Formula	Space group	Method	Result
ScSeS	C2/m, No. 12	r2SCAN meta-GGA	E(VB) − E(VB−1) 0.78 eV
Zr11VO24	Pmm2, No. 25	HSE06 hybrid DFT	largest sphere-integrated V moment magnitude 0.78 μ_B
MgAg4Sb2	R-3m	r2SCAN meta-GGA	Sb quadrupolar coupling constant CQ (absolute value) 81.6 MHz; highest zero-field quadrupole resonance frequency of the Sb nuclei 24.5 MHz
Ca3V2O3S4	P63, No. 173	r2SCAN meta-GGA	average Bader charge of Ca 1.59 e; average Bader charge of V 1.81 e; average Bader charge of O -1.14 e; average Bader charge of S -1.24 e